{"compound": "(001)-oriented monoclinic HfO2 on amorphous SiO2", "system": "O vacancy (charge 0; 6.2 Å into the amorphous SiO2 from the interface; nearest its centre are Si at 1.4 Å, Si at 1.4 Å and O at 2.3 Å) in a stack", "method": "PBEsol on HSE06 geometries", "remark": "atoms' shifts narrowly missed their lab check; one small model of the interface", "average initial-state O 1s BE shift due to the defect for 2 atoms 3.9 Å from its center [eV]": 0.03}
{"compound": "aqueous conversion of [Cu(NH2OH)3]⁺ (trigonal planar, singlet, ligand bound by 3 amine N, protonated at O on N ×3) to [Cu(NH2OH)3]⁺ (T-shaped, singlet, ligand bound by 1 O on N and 2 amine N, protonated at O on N ×2 and amine N)", "system": "ligand, in any protonation state: hydroxylamine", "method": "LC-ωPBE-D3(BJ)/SMD//B3LYP-D4 with no outer waters", "remark": "not checked against measurements", "standard Gibbs energy difference (products − reactants) at 25 °C [kJ mol⁻¹]": 7.0}
{"compound": "non-crystalline In2O3", "system": "In atom (bonded to 6 O at 2.13 to 2.38 Å), defect-free quenched configuration #5", "method": "r²SCAN with semicore states", "remark": "such values missed their lab check, which had only other elements; a learned potential made the glass", "nuclear quadrupole interaction constant C_Q(¹¹⁵In) [MHz]": 187}
{"compound": "Ni(Me-amd)2 adsorbed on Al/Ni-terminated NiAl(110) precovered with 1.8 CH3CH(CH2)CH3 per nm²", "system": "1.64 nm² cell, Me-amd: N,N'-dimethylacetamidinate", "method": "optB88-vdW//rev-vdW-DF2", "remark": "the same calculation in rev-vdW-DF2 missed its lab check on clean surfaces", "adsorption energy E_ads (negative = bound) [eV]": -3.86, "change in E_ads with respect to the pristine surface (positive = less strongly bound) [eV]": -0.35}